Calculations on TiSnPtS6 (R3) (at 6 GPa) with r²SCAN+D3(BJ) yield a unit-cell parameter a of 6.029 Å, a cell length c of 15.76 Å, a volumetric mass density of 5.563 g/cm³, a ⟨dNN⟩ of 2.398 Å, a shortest S–neighbor distance in the first coordination shell of 2.379 Å and a d_max from S to its first coordination shell of 2.531 Å. With r²SCAN, we obtain for Mg2AuGaSe4 (I-42m) (at 4 GPa) a volume per atom of 23.8 Å^3/atom.